Task: estimate the DFT-r2SCAN result for Mn3PtN (space group P-4m2).
Answer: theoretical band gap Eg 0.0 eV

Q: What does DFT-PBEsol give for BeHgS2 (space group P-4m2)?
A: The bulk modulus B is 77 GPa.

Task: estimate the PET-MAD-S 1.6+D3(BJ) (machine-learned potential) result for Ca2In2S5 (space group P-3m1) (+1.6% biaxial strain in the (0001) plane).
Answer: E_strain 3.868 meV/atom and average in-plane normal stress (+ tensile, − compressive) 1.521 GPa

Q: What does PET-OMat-S (machine-learned potential) give for SrPbCu2Sb2 (space group P-3m1) (remark: without LO-TO splitting)?
A: The highest-frequency Γ mode without LO–TO splitting is 175 cm-1.

Task: estimate the DFT-HSE06 result for K2AuH (space group R-3m).
Answer: theoretical lowest direct bandgap 2.879 eV

Q: What does SevenNet-0 (machine-learned potential) give for RbCsTe (space group P4/nmm) (remark: without LO-TO splitting)?
A: The highest-frequency Γ mode without LO–TO splitting is 71 cm-1.

Q: What does DFT-r2SCAN give for CaPdAu4 (space group Amm2)?
A: The N(E) within ~0.4 eV of EF is 0.273 states/eV per atom and the Γ-point frequency of the computational cell's topmost phonon branch is 202.2 cm-1.

Q: What does DFT-HSE06 give for In2Ga2AlAs5 (space group I-4m2)?
A: The ΔHf is -0.4 eV per atom.

Q: What does rVV10 give for SnHfV2S8 (space group P2/m)?
A: The ΔHf is -1.0 eV per atom.

Task: estimate the DFT-HSE06 result for Ni2CuGa (space group P4/mmm).
Answer: bulk modulus B 173 GPa

Task: estimate the DFT-PBEsol result for TiPdSi (space group P63mc).
Answer: bulk resistivity at room temperature 48 μΩ·cm

Task: estimate the DFT-r2SCAN result for Y2RuNiZn (space group Imm2) (-2% isotropic strain within the (001) plane).
Answer: unit-cell parameter a 4.031 Å, b 8.096 Å, unit-cell edge length c 5.722 Å, crystal density 7.165 g/cc, average nearest-neighbor distance 2.646 Å and minimum first-shell coordination distance d_min of Zn 2.513 Å

Q: What does PET-OMat-S (machine-learned potential) give for CuAlSeTe (space group I212121)?
A: The cell volume per atom is 25 Å³/atom.

Task: estimate the MACE-MPA-0 (machine-learned potential) result for Sr2Ag (space group Pnnm).
Answer: modulus of rigidity (Hill average) 6.91 GPa, E_VRH 18.02 GPa, Poisson's ratio (Hill) 0.304, longitudinal wave velocity of the polycrystalline aggregate 2.634 km/s, speed of sound (shear waves, polycrystal) 1.396 km/s and θD from elastic constants 131.4 K

Q: What does DFT-HSE06 give for SrMgZn2Ge2 (space group P-3m1) (-1.6% isotropic strain within the (0001) plane)?
A: The cell volume per atom is 21 Å³/atom.

Q: What does DFT-HSE06 give for tetragonal diplatinum silicide (-2.4% isotropic strain within the (100) plane)?
A: The theoretical band gap Eg is 0.0 eV.